Crystal  Case  Theory  Remark  Result
amorphous Al2O3 with 7.2 OH per nm²  reaction O-H* + Ru(EtCp)2 → O-Ru(EtCp)* + EtCpH (Ru(EtCp)2 = bis(ethylcyclopentadienyl)ruthenium) at a full inhibitor layer of bis(dimethylamino)dimethylsilane (bound by SiMe2(NMe2)2 + H* → SiC4H12N* + C2H7N; 1.8 per nm²), less one molecule per cell,, 1.11 nm² cell  ωB97M-V//r2SCAN+rVV10  not checked against measurements; one patch of a glass that a learned potential made; the slab has a lower form  reaction energy before product desorption, relative to the separated reactants 0.53 eV; reaction energy including product desorption, relative to the separated reactants 1.37 eV
WOCl2* → WCl2* + O* on W(110)  -  r2SCAN+rVV10//rev-vdW-DF2  this method puts whole depositions too far uphill  reaction energy with each species adsorbed separately -0.95 eV
Nb(110) with 3.3 Cl/nm² on the terrace  etch step *NbCl4 + *Cl → NbCl5(g) (the Nb is an adatom, and takes Cl from the terrace), 1.23 nm² cell  r2SCAN+rVV10  not checked against measurements; its electronic state is in doubt  ΔE_reaction (product adsorbed, most stable form found) 1.13 eV; ΔE_des of the volatile product from its most stable adsorbed configuration located 6.34 eV
otherwise clean silicon (001)-(2×1) surface  reaction CH3* + H* → CH4(g) (recombinative desorption) at facing atoms of two dimer rows (Si-CH3 and Si-H), 2.36 nm² cell  HSE06-D3(BJ)//r2SCAN+rVV10  not checked against measurements; a bare dimer is flat rather than buckled in some state; a state with two lone dangling bonds may have a lower, spin-polarized form  energy of reaction to the separated products 1.58 eV; energy change of reaction up to the adsorbed products 1.54 eV; desorption energy of the gas-phase product 0.04 eV
ring-opening step cyclo[CCCCH(O)CH]* -> CCHCH(O)CC* on the Ru(10-15) surface  -  r2SCAN+rVV10//rev-vdW-DF2  not checked against measurements  reaction energy with each species adsorbed separately -0.80 eV
amorphous HfO2 with 6.7 OH per nm²  reaction O-H* + Hf(NMe2)4 → O-Hf(NMe2)3* + HNMe2 (Hf(NMe2)4 = tetrakis(dimethylamido)hafnium) at a full inhibitor layer of ethanethiol (bound by EtSH + OH* → C2H5S* + H2O; 3.3 per nm²), less one molecule per cell,, 1.19 nm² cell  HSE06-D3(BJ)//r2SCAN+rVV10  not checked against measurements; one patch of a glass that a learned potential made; the separated products may be too high  reaction energy including product desorption, relative to the separated reactants -1.59 eV
cyclo[C(O)CH2CH2CHCHCH2CH2CH]* + O* → cyclo[C(O)CH2CHCHCHCH2CH2CH]* + OH* on Cu(111)  -  rev-vdW-DF2  not checked against measurements  reaction energy with each species adsorbed separately -0.23 eV
step RuO(OH)* + H* → RuO* + H2O* on the Ru/Si-terminated (110) facet of RuSi in the CsCl structure  -  rev-vdW-DF2  this method puts whole depositions too far uphill  reaction energy with each species adsorbed separately 0.50 eV
a-SiO2 (4.1 OH/nm²)  reaction O-[C2H6ClSi]* + Hf(NMe2)4 → O-Hf(NMe2)3* + [C2H6ClSi]NMe2 (Hf(NMe2)4 = tetrakis(dimethylamido)hafnium) at a full inhibitor layer of dichlorodimethylsilane (bound by SiMe2Cl2 + H* → SiC2H6Cl* + HCl; 2.8 per nm²), 1.45 nm² cell  rev-vdW-DF2//r2SCAN+rVV10  not checked against measurements; one patch of a glass that a learned potential made; the slab has a lower form  reaction energy before product desorption, relative to the separated reactants 0.73 eV; reaction energy including product desorption, relative to the separated reactants -0.50 eV
amorphous Si3N4 with 4.3 NH2 and 4.3 NH per nm²  reaction N-H* + HfCl4 → N-HfCl3* + HCl at a full inhibitor layer of 1,2-ethanedithiol (bound by ethanedithiol + NH2* → C2H5S2* + NH3; 3.4 per nm²), 1.16 nm² cell  HSE06-D3(BJ)//r2SCAN+rVV10  not checked against measurements; its edge-sharing tetrahedra may be unusually reactive; one patch of a glass that a learned potential made; the reference layer relaxed to a lower form; the slab has a lower form  reaction energy including product desorption, relative to the separated reactants 0.09 eV
dissociation of adsorbed AlHBr2 into adsorbed AlBr2 and an adsorbed H atom on Al-terminated γ-TiAl(110)  -  RPBE//rev-vdW-DF2  this method puts whole depositions too far uphill  reaction energy with each species adsorbed separately -0.39 eV
H12Si108 model of a-Si:H with 10% H  reaction Si-Si + H2O → Si-OH + H-Si of one molecule with one Si-Si bond, at one 2.35 Å bond picked as typical, with the attacked Si bonded to 4 Si, and the leaving Si to 4 Si at angles of 98°, 100° and 102° to the bond  PBE0-D3(BJ) on r2SCAN+rVV10 geometries  the same calculation in r2SCAN+rVV10 missed its lab check on reaction energies; a learned potential made the glass; some cells of the glass have a lower form  reaction energy relative to the gas-phase molecule and the pristine glass (negative = exothermic) 0.68 eV
the reaction HCl* → Cl* + H* on Ir(111) precovered with 5.8 CO per nm²  1.03 nm² cell  r2SCAN+rVV10//rev-vdW-DF2  not checked against measurements  reaction energy with each species adsorbed separately -1.12 eV
clean Mo(110)  reaction HexSH → C6H13S* + H* (by S-H scission; HexSH = hexanethiol), 1.12 nm² cell  RPBE//r2SCAN+rVV10  not checked against measurements  reaction energy before product desorption, relative to the separated reactants -2.13 eV
H/4H-SiC(0001) (one H on every first-layer Si)  reaction Si-H* + MoO2Cl2 → Si-(MoO2Cl2·H)*, 0.98 nm² cell  HSE06-D3(BJ)//r2SCAN+rVV10  not checked against measurements; on the hexagonally stacked one of this polytype's two terraces  reaction energy before product desorption, relative to the separated reactants -1.04 eV
SiHF3* → SiHF2* + F* on the Si-terminated tetragonal MoSi2(112) surface  -  rev-vdW-DF2  not checked against measurements  reaction energy with each species adsorbed separately -0.80 eV